DFT results

When the reaction MoCl4* + H2 → MoHCl3* + HCl on hydroxylated monoclinic ZrO2(-111), with 4.5 bridging OH per nm², carrying the product of MoCl5 → MoCl4* + Cl* (1.33 nm² cell) is calculated with r2SCAN+rVV10 (remark: an unconfirmed saddle; the precursor's own reaction is doubtful; the reference surface relaxed to a lower form), the H–Cl separation at the saddle point for the bond that forms is 1.59 angstrom, the Mo–H separation at the saddle point for the bond that forms is 1.85 angstrom, the interatomic H–H distance at the TS for a bond that breaks is 0.91 angstrom, the Zr–Cl separation at the saddle point for the bond that breaks is 2.75 angstrom, the Mo–Cl separation at the saddle point for the bond that breaks is 3.86 angstrom and the lower bound on the magnitude of the imaginary vibrational frequency at the transition state is 103 1/cm.
When the reaction O-H* + O-BCl2* → (O)2BCl* + HCl (later ligand exchange; following O-H* + BCl3 → O-BCl2* + HCl; the grafted B is bonded to one O and one OH of the surface) on amorphous SiO₂ with 4.1 OH/nm² (in-plane supercell area 1.45 nm²) is calculated with r2SCAN+rVV10 (remark: one patch of a glass that a learned potential made), the TS distance between the H and Cl atoms that become bonded is 1.90 angstrom, the R(O-H) in the transition-state geometry, bond broken is 1.03 angstrom, the R(B-Cl) in the transition-state geometry, bond broken is 2.44 angstrom and the lower bound on the imaginary vibrational wavenumber of the transition state is 324 1/cm.
When the reaction O-H* + MoO2Cl2 → O-MoO2Cl* + HCl (first ligand exchange) on GaN(0001), with OH on three in four of the top Ga atoms and H2O on the rest (in-plane supercell area 1.05 nm²) is calculated with r2SCAN+rVV10 (remark: other bonds change too; the polar slab has an unscreened field), the TS distance between the H and Cl atoms that become bonded is 1.48 angstrom, the TS distance between the Mo and O atoms that become bonded is 1.95 angstrom, the R(O-H) in the transition-state geometry, bond broken is 1.34 angstrom, the R(Mo-Cl) in the transition-state geometry, bond broken is 3.00 angstrom and the lower bound on the imaginary vibrational wavenumber of the transition state is 609 1/cm.
When the reaction Si-H* + MoOCl4 → Si-MoOCl3* + HCl on 4H-SiC(0001) slab with every top-layer silicon atom terminated by one hydrogen atom (in-plane cell area 0.98 nm²) is calculated with r2SCAN+rVV10 (remark: on the hexagonally stacked one of this polytype's two terraces), the H–Cl separation at the saddle point for the bond that forms is 1.52 angstrom, the Mo–Si separation at the saddle point for the bond that forms is 3.68 angstrom, the Si–H separation at the saddle point for the bond that breaks is 2.23 angstrom and the lower bound on the magnitude of the imaginary vibrational frequency at the transition state is 572 1/cm.
When the reaction O-H* + MoO2Cl2 → O-MoO2Cl* + HCl (first ligand exchange) on anatase TiO₂(001) surface hydroxylated with 4.7 singly coordinated (terminal) OH per nm² (in-plane supercell area 1.28 nm²) is calculated with r2SCAN+rVV10, the TS distance between the H and Cl atoms that become bonded is 2.05 angstrom, the TS distance between the Mo and O atoms that become bonded is 2.03 angstrom, the R(O-H) in the transition-state geometry, bond broken is 1.00 angstrom, the R(Mo-Cl) in the transition-state geometry, bond broken is 2.55 angstrom and the lower bound on the imaginary vibrational wavenumber of the transition state is 40 1/cm.
We ran r2SCAN+rVV10 on the reaction Ge-H* + BCl3 → Ge-BCl2* + HCl on Ge(100) (2×1) reconstructed surface with every dimer atom capped by one H (in-plane cell area 1.28 nm²) and found that its H–Cl separation at the saddle point for the bond that forms is 1.57 angstrom, its B–Ge separation at the saddle point for the bond that forms is 2.22 angstrom, its Ge–H separation at the saddle point for the bond that breaks is 1.96 angstrom and its lower bound on the magnitude of the imaginary vibrational frequency at the transition state is 638 1/cm.